Simulation summary

Compound, Case, Method, Remark, Quadrupole coupling C_Q of ¹¹⁵In [MHz], Field-gradient asymmetry η
low-density a-InGaZnO₄ model with ρ = 5.24 g·cm⁻³, "In atom (bonded to 5 O at 2.05 to 2.35 Å), defect-free, quenched sample 3", DFT-r2SCAN, "such values missed their lab check, which had only other elements; a learned potential made the glass", 113, 0.68